Simulation summary

crystal	space group	case	functional	remark	result
orthorhombic tridymite (O2Si)	C2221, no. 20	-0.75% uniaxial strain parallel to [100]	PBEsol+D3	-	energy relative to the unstrained cell 0.142 meV/atom; uniaxial stress, positive in tension -0.441 GPa
In2S4Zn	Fd-3m, no. 227	-1.6% uniaxial strain parallel to [111]	PET-OMAD-S (machine-learned potential)	-	energy relative to the unstrained cell 1.847 meV/atom; uniaxial stress, positive in tension -1.726 GPa
rock salt FNa	Fm-3m, no. 225	[001]–[110] shear strain: +4.5%	MACE-MPA-0 (machine-learned potential)	-	energy relative to the unstrained cell 2.292 meV/atom; shear stress 1.204 GPa
GaInO6Sc2	R3, no. 146	(0001) in-plane biaxial strain of -2.4%	DFT-PBEsol	doubtful	energy relative to the unstrained cell 15.29 meV/atom
ordered Ge0.5Si0.5O2	Cmmm, no. 65	-0.8% uniaxial strain parallel to [100]	rigid-ion Morse (force field)	-	energy relative to the unstrained cell 0.624 meV/atom; uniaxial stress, positive in tension -2.848 GPa
CrN	P-6m2, no. 187	(11-20) in-plane biaxial strain of -2.4%	PET-OMAD-S (machine-learned potential)	-	energy relative to the unstrained cell 20.54 meV/atom; mean in-plane stress, positive in tension -18.20 GPa
ordered Ga0.875Al0.125N	P3m1, no. 156	(0001) in-plane biaxial strain of -1%	MACE-MPA-0 (machine-learned potential)	-	energy relative to the unstrained cell 2.901 meV/atom; mean in-plane stress, positive in tension -4.081 GPa
B3CTi4	Pm, no. 6	(001) in-plane biaxial strain of +1.6%	PET-OMAD-S (machine-learned potential)	-	energy relative to the unstrained cell 7.592 meV/atom; mean in-plane stress, positive in tension 7.352 GPa
Ag	C2/m, no. 12	(001) in-plane biaxial strain of +2.4%	EAM (force field)	-	energy relative to the unstrained cell 4.000 meV/atom; mean in-plane stress, positive in tension 1.448 GPa
ordered W0.5Mo0.5O3	Fm-3m, no. 225	+0.5% uniaxial strain parallel to [111]	PET-OMat-S (machine-learned potential)	-	energy relative to the unstrained cell 0.214 meV/atom; uniaxial stress, positive in tension 0.942 GPa
CdF3Rb	Pm-3m, no. 221	(110) in-plane biaxial strain of -0.75%	CHGNet 0.3.0+D3(BJ) (machine-learned potential)	-	energy relative to the unstrained cell 0.431 meV/atom; mean in-plane stress, positive in tension -0.491 GPa
C6PbSi5	P3m1, no. 156	(0001)-plane biaxial strain: -3.6%, cell clamped out of plane	DFT-PBE	-	energy relative to the unstrained cell 49.46 meV/atom; mean in-plane stress, positive in tension -20.36 GPa
AlBNP	P-6m2, no. 187	(0001) in-plane biaxial strain of -1%	PET-OMat-S+D3(BJ) (machine-learned potential)	-	energy relative to the unstrained cell 5.607 meV/atom; mean in-plane stress, positive in tension -6.565 GPa
Sc2AlN3	Immm	-0.5% biaxial strain in the (001) plane	PET-OMat-S (machine-learned potential)	-	energy relative to the unstrained cell 0.804 meV/atom; mean in-plane stress, positive in tension -2.432 GPa
ordered Ge0.25Si0.75O2	Cmmm, no. 65	(010) in-plane biaxial strain of +1.5%	rigid-ion Morse (force field)	-	energy relative to the unstrained cell 7.891 meV/atom; mean in-plane stress, positive in tension 9.513 GPa
wurtzite AlSb	P63mc	-0.75% biaxial strain in the (10-10) plane	DFT-PBEsol	-	energy relative to the unstrained cell 1.162 meV/atom; mean in-plane stress, positive in tension -0.822 GPa
calcite-type BGaO3	-	(0001) in-plane biaxial strain of +2.4%	DFT-PBEsol	doubtful: two programs disagree under PBEsol	energy relative to the unstrained cell 14.31 meV/atom
F6Li2Ti	P42/mnm, no. 136	-1.5% uniaxial strain parallel to [100]	DFT-r2SCAN	-	energy relative to the unstrained cell 0.431 meV/atom; uniaxial stress, positive in tension -0.878 GPa
GeSn5	P3m1, no. 156	-4.5% uniaxial deformation along [0001], cell otherwise fixed	GFN1-xTB (tight binding)	-	energy relative to the unstrained cell 17.09 meV/atom; uniaxial stress, positive in tension -3.874 GPa
As2Ge2Te5	P-3m1, no. 164	(0001) in-plane biaxial strain of -1.6%	DFT (LDA)	-	energy relative to the unstrained cell 4.559 meV/atom; mean in-plane stress, positive in tension -1.708 GPa
AgCrO2	C2/m, no. 12	(100) in-plane biaxial strain of -3%	MACE-MPA-0 (machine-learned potential)	doubtful	energy relative to the unstrained cell 18.90 meV/atom; mean in-plane stress, positive in tension -7.758 GPa
K2SeBr6	Fm-3m	-1% uniaxial strain along [111]	DFT-r2SCAN	-	energy relative to the unstrained cell 0.290 meV/atom; uniaxial stress, positive in tension -0.255 GPa
CdHgIn2Al2O8	Pm	-1.6% biaxial strain in the (001) plane	DFT-PBE	-	energy relative to the unstrained cell 4.661 meV/atom; mean in-plane stress, positive in tension -3.604 GPa
2H-S2Sn	P-3m1, no. 164	[11-20]–[0001] shear strain: +1.5%	MACE-MPA-0+D3(BJ) (machine-learned potential)	-	energy relative to the unstrained cell 0.207 meV/atom; shear stress 0.199 GPa